Simulation summary

We ran HSE06 on an In2CuAgS4(100) slab (I-4) (14.0 Å thick film) and found that its valence band maximum below the vacuum level is 5.67 eV. When a neutral O-site vacancy (VO) (next to 2 Ta) in barium iron tantalate (P4/mmm) (30-atom simulation cell) is calculated with r²SCAN+rVV10 (remark: not the ground state), the density of states within about 0.4 eV of the Fermi energy is 0.150 states/eV per atom, the spin polarization P close to the Fermi level is -51.48 %, the net spin magnetization integrated over the cell is 12.01 μB and the largest on-site spin moment is 3.773 μB. When the (11-20) surface of CSi3 (P3m1) (5.0 Å film) is calculated with MACE-MPA-0 (machine-learned potential), the E_surf is 1.02 J m-2. We ran PBEsol on the (001) surface of rock-salt ZrN (Fm-3m) (6.8 Å film) and found that its density of states within about 0.2 eV of the Fermi energy is 0.321 states/eV per atom. We ran vdW-DF on an AlGaN2(11-20) slab (P3m1) (6.3 Å thick film) and found that its valence band maximum below the vacuum level is 5.88 eV. Experiment gives undoped GaP (phase not stated) a band gap of 2.26 eV (near room temperature). We ran PBE on a Zn-on-Ga substitution (ZnGa) in gallium phosphide (I-4m2) (+1.2% biaxial strain in the (001) plane, 1/16 doping) and found that its theoretical largest E_g near the Fermi energy is 1.374 eV and its theoretical energy gap between occupied and unoccupied states is 0.000 eV. When a slab cut parallel to the (100) plane of platinum digermanide (approx. thickness 12 Å, Pb instead of the outermost Ge) is calculated with LDA, the theoretical bandgap is 0.00 eV. We ran r²SCAN on neutral B in an interstitial position (B_i) in Co2Ta4N (Fd-3m) (28-atom simulation cell, with respect to the elemental phases) (remark: doubtful) and found that its formation enthalpy is 1.10 eV.